Simulation summary

Formula	Symmetry	Case	Theory	Remark	Result
CH2CCH2 adsorbed on Al/Ir-terminated IrAl(110)	-	-	optB88-vdW//rev-vdW-DF2	the same calculation in rev-vdW-DF2 missed its lab check on binding energies	ΔG of adsorption at 200 °C and a pressure of 10 Pa, harmonic adsorbate model -0.36 eV; ΔG of adsorption at 300 °C and a pressure of 10 Pa, harmonic adsorbate model -0.09 eV; ΔG of adsorption at 400 °C and a pressure of 10 Pa, harmonic adsorbate model 0.18 eV
a free-standing (110) film of 8 cation layers cut from monoclinic (P21/c) HfO2	-	2×1 cell, bare	r2SCAN+rVV10	not checked against measurements; the k-mesh can miss a band edge	IP (average of both sides) 6.09 eV; average electron affinity (EA) of the top and bottom surfaces 1.78 eV; theoretical bandgap (counting any surface states) 4.31 eV
the gas-phase reaction [GaH2(NMe2)]2 → 2 GaH2(NMe2)	-	-	a collision-limit estimate on ωB97M(2)//PBE0-D3(BJ)	not checked against measurements	upper-limit estimate of log10(k∞ / s⁻¹) at T = 200 °C -1.8; upper-limit estimate of log10(k∞ / s⁻¹) at T = 300 °C 1.9; upper-limit estimate of log10(k∞ / s⁻¹) at T = 400 °C 4.4
polar orthorhombic ZrO₂ (space group Pca2_1) with 6.25% of the cations replaced by Y and 6.25% by Ta	-	(001) film at +2% biaxial strain, one quasi-random Zr28Y2Ta2O64 cell, uniform polarization reversal with oxygen crossing the cation planes, through Pbcm	HSE06 on r2SCAN+rVV10 geometries	not checked against measurements	polarization reversal barrier 180.0 meV per formula unit
Al(N(CH₃)₂)F₂ adspecies on the (110) surface of Al/Rh-terminated RhAl	-	-	RPBE//rev-vdW-DF2	the same calculation in rev-vdW-DF2 missed its lab check on binding energies	ΔG of adsorption at 200 °C and a pressure of 10 Pa, harmonic adsorbate model 0.18 eV; ΔG of adsorption at 300 °C and a pressure of 10 Pa, harmonic adsorbate model 0.46 eV; ΔG of adsorption at 400 °C and a pressure of 10 Pa, harmonic adsorbate model 0.75 eV
supported Bi_3 cluster on Ru(0001) with a quarter-monolayer (2×2) adlayer of hcp-site O	-	unreacted with the surface	r2SCAN+rVV10	this method missed its lab check; the slab's magnetism may be an artefact	energy of the heaped or upright form less the flat-lying form 2.76 eV
Re₂Al	I4/mmm, no. 139	Re monovacancy	r2SCAN + defect scattering theory	not checked against measurements	Δρ0,avg/c in the dilute limit 28.4 μΩ cm per at.%; a-axis residual resistivity per atomic percent in the dilute limit 24.3 μΩ cm per at.%; Δρ0,c per at.% in the dilute limit 36.7 μΩ cm per at.%
gaseous HfMe(NMe2)2	-	name: bis(dimethylamido)(methyl)hafnium	binary-encounter-Bethe (BEB) theory on Hartree-Fock orbitals with an ωB97M-V threshold	not checked against measurements; Hartree-Fock's electronic state may differ from DFT's	total cross section for ionization by electron impact at 8 eV 0.678 Å²; total cross section for ionization by electron impact at 10 eV 1.37 Å²; total cross section for ionization by electron impact at 12 eV 2.54 Å²; total cross section for ionization by electron impact at 15 eV 4.72 Å²; total cross section for ionization by electron impact at 20 eV 9.64 Å²; total cross section for ionization by electron impact at 30 eV 16.7 Å²
elementary step NHN* + * → NH* + N* on Rh(111)	-	-	harmonic transition-state theory on RPBE//rev-vdW-DF2	-	log10(kf/s⁻¹) at 200 °C 0.7; log10(kf/s⁻¹) at 300 °C 2.9; log10(kf/s⁻¹) at 400 °C 4.4; log10 of the reverse reaction rate per site in s⁻¹ at unit coverages and 300 °C -7.6
otherwise H-terminated Si(001)-(2×1) with nonrebonded SB steps	-	reaction Br* + H* → HBr(g) (recombinative desorption) at two neighbouring atoms of a step's edge (Ge-Br and Ge-H), 4.73 nm² cell	r2SCAN+rVV10	the saddle may be that of another motion	R(Br-H) in the transition-state geometry, new bond 1.52 angstrom; transition-state interatomic distance of the Ge–H bond broken in the reaction 2.09 angstrom; transition-state interatomic distance of the Ge–Br bond broken in the reaction 5.85 angstrom; lower bound on the TS imaginary frequency 12 cm⁻¹
Ru interstitial in a-TiN	-	relaxed from the largest voids, mean over sites	PBEsol on r2SCAN geometries	the same calculation in r2SCAN missed its lab check; a learned potential made the glass; the glass settled further at some sites; single hops understate the barrier to diffusion	minimum migration energy for one hop 1.82 eV; solution energy at the transition state of the lowest-barrier hop (bulk Ru reference) 2.57 eV
4H-silicon carbide	P6₃mc, no. 186	Be substitutional on Si, on the hexagonal site of Si, net spin 1 μB at charge -1 and 0 μB at charge -2	r2SCAN	from an extrapolated curve; such barriers missed their lab check, and real ones can be far lower	Marcus electron-capture barrier, q = -1 0.87 eV; Eb (Marcus), hole capture, q = -2 0.06 eV